DFT results

crystal; space group; case; method; remark; energy to give off N2 by the RPA [eV per molecule]
wurtzite-derived Mg2SbN3; Cmc21; reaction: release_N2; the RPA on a reaction (on r2SCAN's orbitals, with some energies from r2SCAN); with the correction of another form of a product; -0.12